First-principles data

Compound	Case	Functional	Remark	Solute segregation energy from a bulk interstitial position in CoSi (negative for binding) [eV]
interstitial F at the coincidence interface of B20 CoSi(001) with two sheets of graphene	most stable interstitial site, one solute atom per 0.77 nm², matched at 4:15 surface cells, rotated by 15°, graphene strained by 0.8% and -3%	r²SCAN+rVV10	not checked against measurements; an idealized interface, with no sites tried inside the graphene; r2SCAN probably overstates its magnetism; may not be fully relaxed; the host has moments that may be an artifact; the interface was relaxed in a higher electronic state	-5.83